Computed values

At the one-shot HSE06 on r2SCAN+rVV10 orbitals and geometries level, a freestanding anatase (I41/amd) TiO2 (101) slab with 6 cation layers (1 Zr (on Ti) per 39 Å² 2×1 cell, clean faces, dopants in the first cation layer) (remark: the same calculation in r2SCAN+rVV10 missed its lab check) shows a segregation energy from the film's middle (negative if favorable) of -0.124 eV per Zr.